First-principles data

r2SCAN run on Cu₂HgSnSe₃S [Cm, No. 8] finished: field gradient Vzz (Cu) = -1.58 ×10²¹ V/m², field gradient's asymmetry (Cu) = 0.28, quadrupole coupling size (Cu) = 8.39 MHz, highest NQR line (Cu) = 4.25 MHz, field gradient Vzz (Sn) = -2.49 ×10²¹ V/m², field gradient's asymmetry (Sn) = 0.42